{"formula": "amorphous oxide of In and Ga in the atomic ratio 3:1", "case": "O atom (bonded to 2 In and 1 Ga; 2.95 Å from the defect) at an O vacancy (charge 0; the missing O was bonded to 2 In and 1 Ga; nearest metals Ga at 1.6 Å, In at 2.0 Å, In at 2.6 Å, In at 2.9 Å and In at 3.7 Å)", "xc": "r2SCAN", "remark": "such values missed their lab check; a learned potential made the glass", "quadrupole coupling C_Q of ¹⁷O [MHz]": 5.83, "field-gradient asymmetry η": 0.38}
{"formula": "wz-GaN with a cation-site Sc concentration of 25%", "case": "no applied stress, one quasirandom Ga36Sc12N48 supercell, lowest-energy route found for polarity inversion of 48 f.u., path unconstrained", "xc": "r²SCAN+rVV10", "remark": "not checked against measurements", "switching barrier [meV per formula unit]": 95.4}
{"formula": "gaseous GeO", "case": "name: germanium monoxide", "xc": "ωB97M-V without VV10//ωB97X-D3(BJ)", "dipole moment [D]": 3.66}
{"formula": "bare Ru(0001)", "case": "Ru atom (in C14H16Ru; bonded to 10 C, and to Ru of the surface) of reacted Ru(EtCp)2 (split into C14H16Ru (on Ru) and 2 × H (on Ru)), coverage 0.99 per nm²", "xc": "r²SCAN ΔSCF on r²SCAN+rVV10 geometries", "remark": "its lab check passed, but had no case like this; other products may be lower; less sure for a transition metal in a compound", "core-level Ru 3d5/2 binding energy (from the Fermi level, calibrated to one measured line) [eV]": 280.39, "core-level Ru 3d5/2 binding-energy shift (relative to the substrate's own line) [eV]": 0.40, "initial-state part of the Ru 3d5/2 shift (relative to the substrate's own line) [eV]": -0.31, "final-state (screening) part of the Ru 3d5/2 shift (relative to the substrate's own line) [eV]": 0.71}